Simulation summary

## CdGeP2 chalcopyrite, (110) slab, 8.1 Å film
DFT (r2SCAN) results
mean NN distance: 2.352 Å
extent of the slab's atomic coordinates along the surface normal: 7.033 Å
shortest interatomic distance: 2.211 Å

## InGa2Sb3 [No. 44]
PET-MAD-S 1.6 (machine-learned potential) results
modulus of rigidity (Hill average): 25.57 GPa
E_VRH: 64.56 GPa
Hill-averaged Poisson ratio: 0.262
empirical Vickers hardness estimate: 3.861 GPa
polycrystalline longitudinal sound velocity: 3.778 km s⁻¹
speed of sound (shear waves, polycrystal): 2.145 km s⁻¹

## Y2Sc4AlInN8 [No. 69]
AM05 results
directional harmonic mean hole mass ⟨1/m_h*⟩⁻¹: 0.410 m_0

## BAs [No. 194], two-dimensional (2D) nanosheet, 3 layers
rev-vdW-DF2 results
EA: 5.08 eV

## Ti [P6/mmm], (10-10) surface, 12.9 Å film
DFT-LDA results
calculated energy band gap: 0.00 eV
measured: bulk Ti (hexagonal): band gap = 0 eV (a metal, no gap)

## fluorite-type PtAl2 [No. 225], (110) slab, 10.4 Å film
optB86b-vdW results
remark: doubtful: it includes the strain energy of another functional's geometry
specific surface energy: 1.57 J/m²

## MgZn3Si4N8 [No. 1]
PET-OMAD-S (machine-learned potential) results
volume per atom: 10.4 Å³ per atom

## wurtzite AlN [No. 186], nitrogen-site oxygen, 5.56% O
DFT (PBEsol) results
cell parameter a: 3.118 Å
length of lattice vector c: 5.014 Å
average distance from the dopant site to its 4 nearest neighbors: 1.948 Å
atomic volume change ΔΩ/Ω_0: 0.881 %

## SrZrTe6 [No. 38], two-dimensional (2D) nanosheet, 2 layers
DFT-LDA results
D(E) averaged from about 0.2 eV below to about 0.2 eV above E_F: 0.363 states/eV per atom

## MoN [No. 194], neutral hydrogen in an interstitial position, 32-atom cell, N-rich
DFT (PBEsol) results
defect formation enthalpy ΔH_f: 1.69 eV

## Sb4SeTe5 [No. 12], two-dimensional (2D) nanosheet, 1 layer
r2SCAN+D3(BJ) results
mean NN distance: 2.992 Å
vertical height h between the lowest and highest atoms: 7.386 Å
cell parameter a: 4.219 Å
b-axis lattice constant: 7.303 Å

## InAl2Sb3 [No. 119], (100) slab, 6.7 Å film
DFT (PBEsol) results
specific surface energy: 0.58 J/m²

## MnNiP [No. 189]
DFT (r2SCAN) results
D(E) averaged from about 0.4 eV below to about 0.4 eV above E_F: 0.559 states/eV per atom
spin polarisation near the Fermi level: -23.02 %
largest local spin magnetic moment μ_spin: 2.799 Bohr magnetons

## Zr4CN3 [No. 221]
PET-OMAD-S (machine-learned potential) results
modulus of rigidity (Hill average): 141.3 GPa
E_VRH: 352.3 GPa
excess enthalpy over a mechanical mixture of Fm-3m ZrN and Fm-3m ZrC: -35.24 meV/atom

## LaVGe3 [P63/mmc], K substituting for La, 1 in 6
DFT (r2SCAN) results
substitution energy E_sub: 2.65 eV

## Pb4S3O, sheet
RPBE results
ionization energy: 3.56 eV